free-standing (100) slab of nonpolar orthorhombic (Pbcn) ZrO₂ with 8 cation layers, indices defined for lattice constants 5.0, 5.6, 5.2 Å, nothing adsorbed
functional: HSE06 on r2SCAN+rVV10 geometries
remark: not checked against measurements; the Pbcn crystal isn't quite a minimum; it may have no barrier to the lower form; only metastable; the k-mesh can miss a band edge
EA (bulk band edge, mean of both faces): 2.57 eV

9-cation-layer free-standing (100) slab of NaCl-type MgO (Fm-3m), clean slab
functional: one-shot HSE06 on r2SCAN+rVV10 orbitals and geometries
remark: not checked against measurements; the k-mesh can miss a band edge
EA (bulk band edge, mean of both faces): -0.35 eV

isolated TiO₂(101) slab of 4 cation layers cleaved from bulk anatase (I41/amd), double-sided adsorption, 2 HCl per side per (2×1) cell of 39 Å²
functional: r2SCAN+rVV10
remark: not checked against measurements; sensitive to the arrangement of H; the k-mesh can miss a band edge
EA (bulk band edge, mean of both faces): 5.91 eV

unsupported (112̄0) nanosheet of 10 cation layers taken from the wurtzite polymorph of ZnO (P6_3mc), clean slab
functional: one-shot HSE06 on r2SCAN+rVV10 orbitals and geometries
remark: not checked against measurements; the k-mesh can miss a band edge
EA (bulk band edge, mean of both faces): 4.73 eV